Relaxed structures from a DFT study of these cases:
- cleavage on the (0001) plane of Sc (P63/mmc)
- the (0001) surface of Sc (P63/mmc); cut between atomic planes 2.59 Å apart

They can include metastable forms, forms that only their symmetry keeps from distorting, and reference structures, such as a clean host or a free molecule. Many lattices were held, and may come from another functional. Learned potentials proposed many of the starting structures, and made any amorphous part.

A slab (6 Sc atoms), relaxed in r2SCAN with the first 2 atoms held:
6
Lattice="3.3302 0 0 1.6651 2.884 0 0 0 25.5" pbc="T T F"
Sc 3.33 1.923 11.435
Sc 1.665 0.961 14.028
Sc 3.325 1.938 6.298
Sc 1.653 0.975 8.824
Sc 3.331 1.917 16.64
Sc 1.672 0.958 19.166
